Simulation summary

crystal, symmetry, functional, MLIP-relaxed volume (no DFT relaxation) [Å^3/atom], formation energy from a machine-learning potential on its own relaxed structure without DFT relaxation [eV atom⁻¹], "machine-learned force field energy above the hull of competing phases (MLFF-optimised geometry, not optimised by DFT) [meV atom⁻¹]"
YIr2O6, P-31m, "a learned potential, on a structure that the potential relaxed and DFT didn't", 12.29, -1.619, 110